Calculated properties

[r2SCAN+rVV10] Bi7 Sb24 Se48 Zr1 [Cm]: atomic volume = 28 Å³/atom
[RPBE] Ge1 In2 S1(110) slab [I-42d] (remark: relaxed again to a volume 8% larger than its try's): E_ad of C using RPBE = 3.79 eV
[RPBE] Ir2 Te2 Zr7(010) slab [Imm2]: E_ad of H using RPBE = -0.935 eV
[HSE06] ordered MgTe0.8S0.2 [I-4m2]: calculated energy band gap = 3.1 eV
[HSE06] Na2BaGeO4 [I-42m]: magnetic moment per atom = 0.0 Bohr magnetons per atom
[the study of doping limits (r2SCAN, against HSE06's band edges)] Cs1 Er1 Te3 Zn1 [Cmcm]: E_C − E_F at the n-type doping limit = 0.39 eV, p-type Fermi-level pinning energy above the valence-band maximum = -0.59 eV, higher of the two doping limits, each measured into the gap from its band edge = 0.39 eV
[r2SCAN] Cu1 Ga1 Nb1(111) slab [Amm2]: surface energy γ = 2.1 J m-2
[r2SCAN+rVV10] hexagonal Ge2Sb2Te5 [P-3m1], neutral Ge vacancy: vacancy-induced Δμ_tot = 0.00 μ_B
[r2SCAN] Rh1 V1 [Cmmm]: minimum site-exchange energy of two unlike atoms = 1.62 eV
[RPBE] Bi5 Pt3 Sn1(013) slab [P2/m]: E_ad of O using RPBE = 1.05 eV, *CO adsorption energy ΔE from RPBE = -0.82 eV, difference in adsorption energy (O minus CO) calculated with the RPBE functional = 1.87 eV
[r2SCAN+rVV10] TiNb2C2 [R-3m]: E_f = -0.8 eV per atom
[r2SCAN+rVV10] Ba2 Sn1 Te5 [Pnma]: E_f = -1.2 eV per atom
[r2SCAN+rVV10] Bi1 Te1 Zr3 [P4/nmm]: ⟨γ⟩_Wulff = 0.48 J m-2, Wulff area fraction of the main facet family = 67 %, flatness of the equilibrium crystal shape = 4.54, elongation of the equilibrium crystal shape = 1, sphericity Ψ of the equilibrium particle shape = 0.64, energy of formation for a particle 5 nanometres in size = -0.411 eV per atom
[r2SCAN] Al1 Fe1 Si2 [Cmcm], dilute Pb solute: solution energy of Pb relative to its pure element = 2.73 eV, Pb dissolution enthalpy under solute-saturated conditions = 2.73 eV, change in supercell volume due to one Pb atom = 11.7 Å^3
[PBEsol] Ce1 In6 Zr1(111) slab [P4/mmm]: surface energy γ = 1.0 J m-2
[r2SCAN+D4] Sb3TeS2 [P-3m1]: B_0 = 33 GPa
[r2SCAN+rVV10] InSI [Pmmn]: sliding energy barrier = 5.06 meV/Å²
[r2SCAN+rVV10] Cl4 Mo3 S7 [P2_1/c], neutral missing molybdenum atom, Mo-rich chemical potentials: ΔE_f = 4.8 eV
[the study of adsorption in HSE06+D4 (starting from r2SCAN's structures)] MgIn2GeN4 [Pmn21], (110) surface, slab: large (remark: at this coverage): ΔE_ads of H (HSE06-D4) = -0.92 eV
[r2SCAN] Ge4 Ru2 Sm3 [C2/m]: G-modulus = 53 GPa, E = 136 GPa
[the study of a defect (r2SCAN+rVV10, against HSE06's band edges)] As2 Bi4 Se3 [P-3m1], ytterbium at the bismuth position: ΔH_f of the defect at E_F = E_VBM + E_g/2 in its most favorable growth limit = 0.72 eV
[r2SCAN] Mn3Zn11 [Cmmm]: site magnetic moment (max.) = 3.56 μ_B, magnetization = 0.00 T, absolute spin polarisation at the Fermi level = 0.00 %, E(lowest non-FM order) − E(FM) = -34 meV per magnetic atom
[r2SCAN] Ge1 Rh5 Ta2 [Pbam]: B_0 = 259 GPa
[r2SCAN] ordered Mg0.5Hg0.5Se(010) slab [Pmn2_1]: semi-local DFT electron affinity (EA) = 5.08 eV, ionization energy (IE) calculated with a semilocal XC functional = 5.95 eV
[r2SCAN] Gd1 Mo16 O44 [R-3]: B_0 = 41 GPa
[r2SCAN+U] Co2 Cu1 Li2 O6 [C2/m]: G-modulus = 67 GPa, E = 170 GPa
[r2SCAN+rVV10] Gd3MgO [Pm-3m]: magnetic moment per atom = 0.0 Bohr magnetons per atom
[r2SCAN+rVV10] Ba1 Zn5 [Cmcm]: atomic volume = 19 Å³/atom
[r2SCAN+rVV10] Ac1 Cs1 Hg1 Te3 [Cmcm]: theoretical density = 6.40 g cm⁻³, decomposition energy ΔE_d (compound minus competing phases) = -19 meV/atom, cohesive energy (E_coh) = 3.39 eV per atom
[r2SCAN] Ru1 Sb2 Zr5(110) slab [I4/mcm]: vacuum work function = 3.9 eV
[r2SCAN] Co3Pt5 [Cmmm], interstitial Ga (remark: with one Co atom pushed out of its site): excess volume of the cell with one added Ga atom over the pristine cell = 15.0 Å^3
[r2SCAN] B2 MgAu(211) slab [Pm-3m]: surface energy γ = 1.0 J m-2